{"formula": "zinc telluride (ZnTe)", "case": "arsenic-on-zinc substitution (As(Zn)), charge +1, no free-carrier scattering, 1e20 defects/cm³", "xc": "r2SCAN + T-matrix and Boltzmann transport", "remark": "this method missed its lab check on dopants that give free carriers; the defect's scattering is probably a little low", "phonon thermal conductivity at 300 K with mean free paths limited to 20 nm by boundary scattering [W/m·K]": 2.39, "phonon thermal conductivity at 300 K with mean free paths limited to 100 nm by boundary scattering [W/m·K]": 4.36, "phonon thermal conductivity at 300 K with mean free paths limited to 1000 nm by boundary scattering [W/m·K]": 6.90}
{"formula": "hexagonal vanadium aluminium carbide (V2AlC)", "sg": "P6_3/mmc", "case": "sodium diffusing by the vacancy mechanism, on Al's site, paired with a vacancy of Al", "xc": "PBEsol on r2SCAN geometries", "remark": "the same calculation in r2SCAN missed its lab check", "activation energy of diffusion at a fixed vacancy concentration [eV]": 0.86}